Q: What does DFT (r2SCAN) give for Y2NiAuAl6 [P4mm]?
A: The bulk modulus B_0 is 99 GPa.

Task: estimate the DFT (r2SCAN) result for Ga4Rh2La3 [C2/m].
Answer: E_f -0.8 eV per atom

Task: estimate the r2SCAN+rVV10 result for PoBr [C2/m].
Answer: density of states effective mass for electrons 0.61 m_0, effective DOS N_c (T = 300 K) 1.2e+19 cm⁻³, ΔE to next CB 0.51 eV, hole eff. mass 1.1 m_0, density-of-states mass m_d* for holes 1.8 m_0 and effective density of states at the valence band edge at room temperature 5.8e+19 cm⁻³

Task: estimate the DFT (r2SCAN) result for Pd3Pt4In2 [C2/m].
Answer: E_f -0.4 eV per atom

Task: estimate the DFT (r2SCAN) result for GaCu2SrSi [Imm2].
Answer: resistivity × MFP, worst axis 15.0 ×10⁻¹⁶ Ω m²

Task: estimate the r2SCAN+rVV10 result for PaIn2BaBr8 [P2/m].
Answer: energy above the hull (EAH) 74 meV/atom, cohesive energy E_c 3.71 eV per atom, density ρ 4.67 g/cm3 and heat of formation with spin-orbit effects included -1.520 eV per atom

Q: What does DFT (r2SCAN) give for TiHg [P4/mmm]?
A: The ε_1 at 633 nm is 2.6 and the imaginary relative permittivity (2nk) at 633 nm is 19.

Task: estimate the r2SCAN + SOC result for CeSrK2O4 [P2/m].
Answer: SOC-induced valence-band spin splitting 0.00 meV, linear-in-k valence-band spin-splitting parameter 0.00 eV Å, conduction-band spin splitting Δ_c 0.00 meV and coefficient α of the linear-in-k spin splitting in the conduction band 0.00 eV Å